DFT results

Task: estimate the r2SCAN+rVV10 result for HgPt₂I₆ (space group P2₁/c, no. 14).
Answer: heat of formation -0.18 eV per atom

Q: What does r²SCAN give for Li2MgSiO4 (space group P2/c)?
A: The heat of formation is -2.70 eV per atom.

Task: estimate the r²SCAN result for NaCuNb₂S₄ (space group R3m, no. 160).
Answer: heat of formation -1.15 eV per atom

Q: What does PBE give for NiSn (space group P63/mmc)?
A: The heat of formation is -0.24 eV per atom.
Experiment gives NiSn (phase not stated) a formation enthalpy of -62.7 kJ/mol (298 K).

Task: estimate the HSE06 result for BePO₃F (space group P31c, no. 159).
Answer: heat of formation -2.63 eV per atom

Q: What does r2SCAN+rVV10 give for GdMgAu₂ (space group I4/mmm, no. 139)?
A: The heat of formation is -0.70 eV per atom.

Task: estimate the HSE06 result for NaLiSe (space group Pnma, no. 62).
Answer: heat of formation -1.29 eV per atom

Task: estimate the r²SCAN result for EuTa4N5 (space group P63/mmc).
Answer: heat of formation -1.29 eV per atom